First-principles data

Q: What does r²SCAN give for HgAu2O4 (I41/a)?
A: The theoretical smallest direct gap including spin–orbit coupling (SOC) is 1.03 eV.

Task: estimate the r²SCAN+rVV10 result for C₆H₅IO (P2₁2₁2₁, #19).
Answer: nearest-neighbour H–O distance 0.99 Å, nearest-neighbour C–H distance 1.08 Å, nearest-neighbour C–O distance 1.37 Å, smallest carbon–carbon separation d_min 1.39 Å and nearest-neighbour C–I distance 2.10 Å